DFT results

According to r2SCAN+rVV10, C26H24CdF2N8O10 in P-1 has an energy above hull (E_hull) of 199 meV per atom, an energy of cohesion of 5.03 eV/atom and a calculated density of 1.86 g/cc.
At the r2SCAN level, orthorhombic V2Rh3Cu in Cmmm, orthorhombic shows an unscreened plasma frequency of 2.98 eV, an rms electron group velocity at EF of 2.77 ×10⁵ m/s, a ρ0λ product of 17.5 ×10⁻¹⁶ Ω m², a minimum plasma frequency of 2.48 eV, a Drude plasma energy (maximum over directions) of 3.27 eV and a product of bulk resistivity and mean free path (ρ0λ) along the optimal axis of 14.5 ×10⁻¹⁶ Ω m².